DFT results

MgPd2Ag2 (C2/m) / DFT-r2SCAN / field gradient Vzz (Mg) 0.69 ×10²¹ V/m² / field gradient's asymmetry (Mg) 0.06 / quadrupole coupling size (Mg) 3.30 MHz / highest NQR line (Mg) 0.989 MHz / field gradient Vzz (Pd) -2.87 ×10²¹ V/m² / field gradient's asymmetry (Pd) 0.97
CaGe2Br6 (C2/m) / r2SCAN+rVV10 / field gradient Vzz (Ca) 0.70 ×10²¹ V/m² / field gradient's asymmetry (Ca) 0.46 / quadrupole coupling size (Ca) 0.688 MHz / highest NQR line (Ca) 0.144 MHz / field gradient Vzz (Ge) 0.71 ×10²¹ V/m² / field gradient's asymmetry (Ge) 0.23
RbCaLaBr₆ (No. 163) / r2SCAN+rVV10 / field gradient Vzz (Br) -5.76 ×10²¹ V/m² / field gradient's asymmetry (Br) 0.27 / quadrupole coupling size (Br) 43.0 MHz / highest NQR line (Br) 21.8 MHz
Rb2AgCoO4 (Amm2) / r2SCAN+U / field gradient Vzz (Ag) -6.49 ×10²¹ V/m² / field gradient's asymmetry (Ag) 0.31 / field gradient Vzz (Co) 14.7 ×10²¹ V/m² / field gradient's asymmetry (Co) 0.07 / quadrupole coupling size (Co) 149 MHz / highest NQR line (Co) 31.9 MHz